Calculated properties

| formula | space group | system | method | remark | specific surface energy [J/m2] |
|---|---|---|---|---|---|
| Bi$_2$NiZr$_6$ (11-20) | P-62m | spin polarization neglected | r2SCAN | - | 1.42 |
| Al$_4$IrPrSi$_2$ (101) | P4/mmm | - | r2SCAN | - | 1.19 |
| Co$_4$HfMg (100) | F-43m | - | r2SCAN | - | 2.20 |
| BeHg$_4$Se$_5$ (132) | I-4 | - | r2SCAN | - | 0.23 |
| SnIn$_2$Te (0001) | R3m | - | r2SCAN+rVV10 | - | 0.38 |
| Sr$_4$LiSi$_4$N$_8$F (310) | P4nc | - | r2SCAN | - | 1.55 |
| Ag8Ga7SbSe8S8 | P1 | (010) surface | r2SCAN | - | 0.27 |
| Pd$_7$Ge (111) | Fm-3m | - | RPBE | - | 0.99 |
| Co$_4$NbZr (111) | F-43m | - | r2SCAN | - | 2.51 |
| chalcopyrite cadmium tin phosphide (100) | - | - | r2SCAN | - | 0.72 |
| V$_2$Sr$_2$BaO$_8$ (10-11) | R-3m | - | r2SCAN+U | - | 0.75 |
| Hf2Ti3C4 | C2/m | (101) surface | r2SCAN | - | 2.08 |
| ScSbO$_3$ (001) | Pmmn | - | r2SCAN | perhaps lowered by a distortion | 0.18 |
| delafossite CeKS$_2$ (0001) | - | - | r2SCAN | - | 0.51 |
| BiSc$_3$B$_4$O$_{12}$ (10-10) | R32 | - | r2SCAN | - | 1.20 |
| Cs6OBr4 | R-3c | (10-10) surface | r2SCAN+rVV10 | - | 0.27 |